Computed values

At the HSE12 level, the (101) surface of FeBi2 (I4/mcm) (10.9 Å film) (remark: doubtful: the result may have an error that comes from the set-up or the analysis) shows a largest local spin magnetic moment μ_spin of 3.171 μB. According to PET-OMat-S (machine-learned potential), the (110) surface of Hf4ZrC2N3 (I4mm) (9.1 Å film) has a surface energy γ of 1.27 J/m². According to SOGGA, tetragonal ThPt2 (I4/mmm) has a ΔHf of -1.16 eV atom⁻¹. According to r²SCAN+rVV10, a neutral In-on-Co antisite in Co4InSe8 (F-43m) (26-atom cell, from the pure elements) has a ΔEf of -0.09 eV. At the MACE-MPA-0 (machine-learned potential) level, tetragonal Li2TlCl3 (P-4m2) shows a volume per atom of 24.2 A^3/atom. According to r²SCAN, the (001) surface of Ag2Al (C2/c) (11.5 Å film) has a surface energy γ of 0.88 J/m². At the PET-MAD-S 1.6 (machine-learned potential) level, orthorhombic InGa5Sb3Bi2As (Pmm2) shows a B0 of 46 GPa. At the HSE level, the (101) surface of Fe8N (I4/mmm) (12.4 Å film) shows a net magnetic moment μ of 2.51 μB per atom. According to HLE16, a sheet of orthorhombic digallium pentatelluride (Cmc21) (2L) (remark: doubtful) has an ionization energy of 6.07 eV. According to rVV10, CdI2-type cobalt(II) bromide has a volume per atom of 24.6 A^3/atom. At the r²SCAN level, a neutral vacant vanadium site (Va_V) in tetragonal VZn2Ga (P4/mmm) (32-site supercell, all Δμ = 0 relative to the elemental phases) shows a ΔEf of 0.95 eV. At the PET-MAD-S 1.6+D3(BJ) (machine-learned potential) level, rhombohedral Rb3Ag3As2 (R-3m) shows a volume per atom of 29.1 A^3/atom.